Computed values

lanthanum manganese nitride LaMnN<sub>2</sub> (Pmmn, orthorhombic) by r²SCAN+SOC => orbital magnetic moment of manganese with spins along [1 0.02 0] -0.010 μB, orbital contribution to the Mn magnetic moment with spins oriented along the c axis -0.007 μB
lanthanum yttrium manganese germanide LaYMn<sub>4</sub>Ge<sub>4</sub> (P4/mmm, tetragonal) by r²SCAN+SOC => orbital contribution to the Mn magnetic moment with spins oriented along the c axis 0.010 μB, orbital moment of Mn for a-axis magnetisation 0.012 μB
Sc<sub>2</sub>MnGa<sub>3</sub> intermetallic (P6<sub>3</sub>/mmc, hexagonal) by r²SCAN+SOC => orbital contribution to the Mn magnetic moment with spins oriented along the c axis 0.010 μB, orbital moment of Sc for a-axis magnetisation -0.007 μB, orbital moment of Mn for a-axis magnetisation 0.012 μB
CrNi<sub>6</sub>Ag intermetallic (P4/mmm, tetragonal) by r²SCAN+SOC => orbital contribution to the Cr magnetic moment with spins oriented along the c axis 0.006 μB, orbital moment of Cr for a-axis magnetisation 0.008 μB
Sc<sub>2</sub>CrCo<sub>3</sub> intermetallic (P6<sub>3</sub>/mmc, hexagonal) by r²SCAN+SOC => orbital contribution to the Cr magnetic moment with spins oriented along the c axis -0.019 μB, orbital moment of Sc for a-axis magnetisation -0.011 μB, orbital moment of Cr for a-axis magnetisation -0.013 μB
C<sub>8</sub>H<sub>11</sub>FeO<sub>5</sub> (P2<sub>1</sub>/m, monoclinic) by r²SCAN+SOC => orbital magnetic moment of iron with spins along [0.24 0 1] 0.016 μB, orbital magnetic moment of iron with spins along [1 0 0.08] 0.014 μB
VPdPt<sub>2</sub> intermetallic (I4/mmm, tetragonal) by r²SCAN+SOC => Pd orbital magnetic moment (spin quantization axis along [110]) 0.009 μB, Pd orbital magnetic moment (spin quantization axis along [1 −1 0]) -0.012 μB
FePd<sub>9</sub>Cu<sub>2</sub> intermetallic (P4/mmm, tetragonal) by r²SCAN+SOC => orbital contribution to the Fe magnetic moment with spins oriented along the c axis 0.063 μB, orbital moment of Fe for a-axis magnetisation 0.062 μB